First-principles data

| compound | case | functional | remark | hole effective mass from the plasma frequency [m₀] | plasma energy E_p without background dielectric screening [eV] |
|---|---|---|---|---|---|
| As-substituted 2H-MoS2 (P63/mmc, 2.08% of S replaced, N_As = 7.7×10²⁰ cm⁻³) | layered bulk crystal, periodic neutral dopants, pristine r2SCAN+rVV10 cell, no SOC | HSE06 on r2SCAN+rVV10 geometries | this method missed its lab check | 0.801 | 1.15 |
| P-4m2 Si3Ge with 3.8×10²⁰ B atoms/cm³ occupying 3.12% of the Ge positions | long-range-ordered alloy, regularly spaced neutral dopants, constrained to the pristine r2SCAN cell, no SO coupling | TASK on r2SCAN geometries | the same calculation in HSE06 missed its lab check | 0.296 | 1.32 |
| substitutionally doped 2H-MoSe2 (P63/mmc, Nb on Mo, site fraction 12.5%, N_Nb = 2.0×10²¹ cm⁻³) | layered bulk crystal, periodic neutral dopants, pristine r2SCAN+rVV10 cell, no SOC | TASK on r2SCAN+rVV10 geometries | the same calculation in HSE06 missed its lab check; the sampled k-points may miss some valleys | 1.04 | 1.63 |
| silicon (space group Fd-3m) with a substitutional aluminum concentration of 1.5×10²¹ atoms/cm³ (3.12 at.%) | non-SOC calculation, ordered array of neutral impurities, host at its undoped r2SCAN lattice constants | TASK on r2SCAN geometries | the same calculation in HSE06 missed its lab check | 0.370 | 2.40 |
| Si3Ge (P-4m2) with Al on 6.25% of the Ge sites (7.5×10²⁰ cm⁻³) | ordered alloy, periodic array of neutral dopants, at the undoped r2SCAN lattice, no spin-orbit coupling | r²SCAN | the same calculation in HSE06 missed its lab check | 0.350 | 1.72 |
| Nb-substituted 2H-MoSe2 (P63/mmc, 2% of Mo replaced, N_Nb = 3.2×10²⁰ cm⁻³) | layered bulk crystal, periodic neutral dopants, pristine r2SCAN+rVV10 cell, no SOC | LAK on r2SCAN+rVV10 geometries | the same calculation in HSE06 missed its lab check | 0.972 | 0.677 |
| substitutionally doped 2H-MoS2 (P63/mmc, Ta on Mo, site fraction 12.5%, N_Ta = 2.3×10²¹ cm⁻³) | layered bulk crystal, periodic neutral dopants, pristine r2SCAN+rVV10 cell, no SOC | r2SCAN on r2SCAN+rVV10 geometries | the same calculation in HSE06 missed its lab check; the band is ill-defined at some k-points | 0.923 | 1.86 |
| F-43m SiGe host with gallium incorporated at 1.56% of the silicon lattice positions (3.7×10²⁰ cm⁻³) | long-range-ordered alloy, regularly spaced neutral dopants, constrained to the pristine r2SCAN cell, no SO coupling | TASK on r2SCAN geometries | the same calculation in HSE06 missed its lab check | 0.278 | 1.35 |
| 2H-MoS2 (P63/mmc) with P on 2.08% of the S sites (7.7×10²⁰ cm⁻³) | bulk layered crystal, periodic array of neutral dopants, at the undoped r2SCAN+rVV10 lattice, no spin-orbit coupling | r2SCAN on r2SCAN+rVV10 geometries | the same calculation in HSE06 missed its lab check | 0.901 | 1.08 |